Simulation summary

## LaPd6Pb (No. 123)
WC results
density of states within about 0.2 eV of the Fermi level: 0.264 states/eV per atom

## Tl2SbBi (No. 115)
GGA-PBEsol results
density of states within about 0.2 eV of the Fermi level: 0.197 states/eV per atom
mean Fermi velocity: 5.711 10⁵ m/s

## CsCl-type zinc(II) oxide
LDA results
density of states within about 0.2 eV of the Fermi level: 0.255 states/eV per atom
mean Fermi velocity: 1.513 10⁵ m/s

## Pt4Pd5 (No. 139)
GGA-PBEsol results
density of states within about 0.2 eV of the Fermi level: 1.355 states/eV per atom

## TaMo2S4 (No. 12)
PBEsol+SOC results
density of states within about 0.2 eV of the Fermi level: 0.375 states/eV per atom

## Ti5Mg2 (No. 12), +1.5% axial strain in the [010] direction
r²SCAN results
density of states within about 0.2 eV of the Fermi level: 1.234 states/eV per atom
energy relative to the unstrained cell: 0.498 meV/atom
uniaxial stress, positive in tension: 0.847 GPa

## Ti2NiAl3 (No. 166), with the lattice vectors of Hf2NiAl3
TM results
density of states within about 0.2 eV of the Fermi level: 1.067 states/eV per atom
largest spin moment on one atom: 0.005 μB

## ZrMoCN (No. 160), under 3 GPa pressure
LDA results
density of states within about 0.2 eV of the Fermi level: 0.374 states/eV per atom
mean Fermi velocity: 4.984 10⁵ m/s

## TaS3 (Cmcm)
LDA results
density of states within about 0.2 eV of the Fermi level: 0.226 states/eV per atom

## La2Pd2Cu (No. 12)
HSE results
density of states within about 0.2 eV of the Fermi level: 0.514 states/eV per atom

## Y2Ru3Li (No. 166)
GGA-PBEsol results
density of states within about 0.2 eV of the Fermi level: 1.030 states/eV per atom

## Pd3In2 (No. 164)
GGA-PBEsol results
density of states within about 0.2 eV of the Fermi level: 0.473 states/eV per atom

## Pd2AuTe6 (No. 162), under biaxial strain of -1.2% in the (0001) plane
r²SCAN-L results
remark: doubtful
density of states within about 0.2 eV of the Fermi level: 0.531 states/eV per atom

## Lu2AsTe (P63/mmc)
PBEsol+SOC results
density of states within about 0.2 eV of the Fermi level: 0.419 states/eV per atom

## Fe2PtPdNi4 (No. 25)
LDA results
density of states within about 0.2 eV of the Fermi level: 0.849 states/eV per atom
spin polarisation near the Fermi level: -61.90 %
largest spin moment on one atom: 3.054 μB

## V5Ta (No. 189)
HSE results
density of states within about 0.2 eV of the Fermi level: 1.169 states/eV per atom

## Ir8Ni (I4/mmm)
GGA-PBEsol results
density of states within about 0.2 eV of the Fermi level: 1.062 states/eV per atom
shear modulus (Hill average): 209.8 GPa
Young's modulus (Hill average): 528.6 GPa
elastic constant C11: 667.3 GPa
elastic constant C12: 181.9 GPa
elastic constant C13: 251.2 GPa

## LaYSbBi (R3m), -1% uniaxial strain along [11-20]
r²SCAN results
density of states within about 0.2 eV of the Fermi level: 0.107 states/eV per atom
energy relative to the unstrained cell: 0.749 meV/atom
uniaxial stress, positive in tension: -0.710 GPa

## HfPtSe3Te (Cm), at 1.5 GPa
rev-vdW-DF2 results
density of states within about 0.2 eV of the Fermi level: 0.273 states/eV per atom

## MgAu5P (P4/mmm)
LDA results
density of states within about 0.2 eV of the Fermi level: 0.357 states/eV per atom

## CuGePS (R3m), +3% shear strain between [0001] and [1-100]
r²SCAN results
density of states within about 0.2 eV of the Fermi level: 0.041 states/eV per atom
energy relative to the unstrained cell: 2.275 meV/atom
shear stress: 1.289 GPa

## Co2PdNi6 (C2/m)
BLYP results
density of states within about 0.2 eV of the Fermi level: 1.248 states/eV per atom
spin polarisation near the Fermi level: -74.77 %
largest spin moment on one atom: 1.726 μB

## fluorite-type PtSn2, (111) biaxial strain, ε∥ = +1.5%, ε⊥ = 0
GGA-PBEsol results
density of states within about 0.2 eV of the Fermi level: 0.363 states/eV per atom
mean Fermi velocity: 8.726 10⁵ m/s
energy relative to the unstrained cell: 7.147 meV/atom
mean in-plane stress, positive in tension: 3.342 GPa

## SrNi3O4 (No. 123)
r²SCAN results
density of states within about 0.2 eV of the Fermi level: 0.443 states/eV per atom
largest spin moment on one atom: 0.967 μB

## TaNbMn2Ni4 (No. 123), +1% axial strain in the [001] direction
r²SCAN results
density of states within about 0.2 eV of the Fermi level: 0.636 states/eV per atom
spin polarisation near the Fermi level: -53.10 %
largest spin moment on one atom: 3.021 μB
energy relative to the unstrained cell: 0.782 meV/atom
uniaxial stress, positive in tension: 2.116 GPa

## CoFe3Ni4 (No. 123)
r²SCAN results
density of states within about 0.2 eV of the Fermi level: 0.597 states/eV per atom
spin polarisation near the Fermi level: -59.24 %
largest spin moment on one atom: 3.027 μB

## ordered In0.75Al0.25As (No. 65)
SCAN+rVV10 results
density of states within about 0.2 eV of the Fermi level: 0.497 states/eV per atom

## Co2Zn2GaSn (No. 38)
GGA-PBEsol results
density of states within about 0.2 eV of the Fermi level: 0.563 states/eV per atom

## Co7Pd (No. 187), (10-10) biaxial strain, ε∥ = +1%, ε⊥ = 0
GGA-PBEsol results
density of states within about 0.2 eV of the Fermi level: 0.864 states/eV per atom
spin polarisation near the Fermi level: -63.14 %
largest spin moment on one atom: 1.725 μB
mean in-plane stress, positive in tension: 5.255 GPa

## Ti4MoCo3 (No. 123)
r²SCAN results
density of states within about 0.2 eV of the Fermi level: 0.902 states/eV per atom

## RbTlRuF6 (F-43m)
GGA-PBEsol results
remark: doubtful: the average over energy may be far from the value at the Fermi level itself, and can even change the other way
density of states within about 0.2 eV of the Fermi level: 0.881 states/eV per atom

## dimolybdenum trisulfide (No. 11), (001) biaxial strain, ε∥ = +2.25%, ε⊥ = 0
mBEEF results
remark: doubtful: the average over energy may be far from the value at the Fermi level itself, and can even change the other way
density of states within about 0.2 eV of the Fermi level: 0.396 states/eV per atom